Calculated properties

With BLYP, we obtain for Ge$_2$Mg$_2$O$_8$Sn in No. 12 a hole effective mass (harmonic mean over directions) of 2.982 m0.
Calculations on AuRh$_2$Y$_4$ in No. 166 with PET-MAD-S 1.6 (machine-learned potential) yield a C$_{44}$ of 35.57 GPa, a polycrystalline Poisson's ratio ν (Hill average) of 0.389, a longitudinal acoustic velocity (polycrystalline average) of 3.605 km s⁻¹, a polycrystalline transverse sound velocity of 1.535 km s⁻¹ and a Debye temperature (elastic) of 180.5 K.
Calculations on the (010) surface plane of Fr$_2$Te$_3$Zn$_2$ in No. 12 (thickness t = 8.9 Å) with r²SCAN (remark: doubtful: the cells may differ in a second way, such as a distortion that only some of them made, so their differences needn't come from the stated change) yield an E$_{vac}$ − E$_{CBM}$ of 2.30 eV.
Calculations on the $\mathrm{Ga_{Si}}$ defect in Cu$_2$MgSe$_3$SiTe in No. 8 (on 1 of 4 sublattice sites) with HSE yield a calculated largest eigenvalue gap in the neighborhood of the Fermi level of 1.665 eV and a calculated energy gap between occupied and unoccupied states of 0.000 eV.
With HSE06+D3, we obtain for a two-dimensional structure of As$_2$OS$_2$ in No. 1 (2L) a calculated smallest valence-to-conduction band gap at the same k-point of 2.658 eV.
Calculations on the $\mathrm{B_{In}}$ defect in zinc-blende AsIn (3.7% B doping) with r²SCAN yield a unit cell dimension a of 6.061 Å, a ⟨d$_{NN}$⟩ (dopant site, 4-fold coordination) of 2.205 Å and a volume change per atom of -2.309 %.
Calculations on AuIrLa$_3$ in No. 63 with vdW-DF-cx yield a near-Fermi-level density of states (DOS, window half-width ≈ 0.2 eV) of 0.874 states/eV per atom.
Calculations on the $\mathrm{Re_{Ga}}$ defect in ZB AsGa (on 1 of 16 sublattice sites) with evGW0@r²SCAN yield a calculated largest eigenvalue gap in the neighborhood of the Fermi level of 0.948 eV and a calculated energy gap between occupied and unoccupied states of 0.948 eV. In experiments on undoped AsGa (F-43m), the band gap is 1.35 eV (direct).
With GGA-PBEsol, we obtain for the (11$\bar{2}$0) surface plane of AgIn$_3$ in No. 187 (thickness t = 4.8 Å) a work function of 4.18 eV.
With r²SCAN+D3(BJ), we obtain for the neutral $\mathrm{Li_{i}}$ defect in F$_3$Lu in No. 221 (32 atoms per supercell) a M$_{tot}$ per cell of 1 Bohr magnetons and a highest spin moment of any atom of 0.021 Bohr magnetons.
Calculations on Sr3Sn2GeF18 in R32 with HSE yield an average volume per atom of 16.9 Å^3/atom.
With BLYP, we obtain for CoPTa$_4$ in No. 124 a near-Fermi-level density of states (DOS, window half-width ≈ 0.4 eV) of 0.755 states/eV per atom.
With SevenNet-0 (machine-learned potential), we obtain for the $\mathrm{Ga_{Si}}$ defect in Al$_2$O$_5$Si in No. 58 (on 1 of 4 sublattice sites) a substitution energy E$_{sub}$ of 4.58 eV.
Calculations on PdNiIn2 in Fm-3m with MACE-MPA-0 (machine-learned potential) yield a VRH shear modulus G of 27.31 GPa, a VRH Young's modulus of 75.99 GPa, a C$_{11}$ of 132.3 GPa, a C$_{12}$ of 108.2 GPa, a C$_{44}$ of 46.76 GPa and a polycrystalline Poisson's ratio ν (Hill average) of 0.391.
With HSE, we obtain for the (11$\bar{2}$0) surface plane of AlClHgS in No. 156 (thickness t = 3.6 Å) a VBM depth below vacuum of 5.83 eV.
With LDA, we obtain for the neutral $\mathrm{Ag_{i}}$ defect in AgInMg$_2$S$_4$ in No. 8 (32 atoms per supercell) a calculated energy gap between occupied and unoccupied states of 0.000 eV.
Calculations on Al substituting for Zn (7-fold site) in La2Zn6Ge3 in P-62m (1 in 18) with r²SCAN yield a unit cell dimension a of 7.683 Å, a c of 4.132 Å, a ⟨d$_{NN}$⟩ (dopant site, 7-fold coordination) of 2.737 Å and a volume change per atom of 0.198 %.
With PET-OMAD-S (machine-learned potential), we obtain for Al$_8$As$_{12}$GaIn$_3$ in No. 8 a ΔE$_f$ of -0.36 eV atom⁻¹.
Calculations on AsAuTe$_4$ in No. 12 with PET-OMat-S (machine-learned potential) yield a VRH shear modulus G of 20.63 GPa, a VRH Young's modulus of 47.65 GPa, a polycrystalline Poisson's ratio ν (Hill average) of 0.155, a longitudinal acoustic velocity (polycrystalline average) of 2.549 km s⁻¹, a polycrystalline transverse sound velocity of 1.629 km s⁻¹ and a Debye temperature (elastic) of 175.8 K.
Calculations on the neutral $\mathrm{V_{Ba}}$ defect in BaHgKSb in No. 216 (32-atom supercell, elemental reference states) with GGA-PBEsol yield an E$_{form}$ of 3.23 eV.
With GGA-PBEsol, we obtain for a thin (010)-oriented layer of CoFe$_2$Mn$_3$ (slab thickness of about 8 Å, indexed in the ordered cell, Mn atoms nearest the surface replaced with Ni) (remark: doubtful) a near-Fermi-level density of states (DOS, window half-width ≈ 0.2 eV) of 1.297 states/eV per atom.
With r²SCAN, we obtain for the $\mathrm{Se_{Sb}}$ defect (site 2 of 8) in Al$_3$Ga$_5$Sb$_8$ in No. 8 (on 1 of 24 sublattice sites) a calculated energy gap between occupied and unoccupied states of 0.000 eV.
Calculations on the neutral $\mathrm{Mg_{i}}$ defect in Al$_2$Au$_8$Mg in No. 2 (33 atoms per supercell) with HSE12s yield a near-Fermi-level density of states (DOS, window half-width ≈ 0.4 eV) of 0.196 states/eV per atom.
With HSE, we obtain for the (11$\bar{2}$0) surface plane of CoIrNi$_2$Sc$_4$ in No. 166 (thickness t = 8.9 Å) (remark: doubtful: it includes the strain energy of another functional's geometry) a surface energy σ of 1.59 J m-2.
With SevenNet-l3i5 (machine-learned potential), we obtain for the $\mathrm{Rb_{Cs}}$ defect (site 2 of 3) in Cs$_3$KS$_2$ in No. 115 (on 1 of 12 sublattice sites) a substitution energy E$_{sub}$ of 0.00 eV.
Calculations on the neutral $\mathrm{S_{i}}$ defect in CdMg$_3$S$_8$Zn$_4$ in No. 8 (32 atoms per supercell) with r²SCAN yield a maximum host-atom displacement Δr$_{max}$ of 1.027 Å.
Calculations on the $\mathrm{Sn_{Al}}$ defect (site 1 of 3) in Al$_3$As$_7$Ga$_5$Sb in No. 6 (on 1 of 6 sublattice sites) with r²SCAN+SOC (remark: doubtful: it includes the strain energy of another functional's geometry) yield a substitution energy E$_{sub}$ of 1.89 eV.
With rVV10, we obtain for a sheet of InGa5Se5S in Cm (2 layers) a calculated E$_g$ of 1.02 eV.
Calculations on Mg$_4$SSe$_3$TeZn in No. 1 with SevenNet-l3i5 (machine-learned potential) yield a polycrystalline transverse sound velocity of 2.175 km s⁻¹ and a Debye temperature (elastic) of 243.0 K.
Calculations on the (11-20) surface of SrCaNi3 in P3m1 (8.0 Å film) with GGA-PBEsol yield a work function of 3.12 eV.
Calculations on Se substituting for As (site 2 of 2) in In4Ga4As3Sb5 in P1 (1 in 6) with LDA (remark: doubtful) yield a substitution energy E$_{sub}$ of -0.29 eV.
With GGA-PBEsol, we obtain for the (110) surface of Y5PdTe4 in I4/m (13.4 Å film) a surface energy σ of 0.64 J m-2.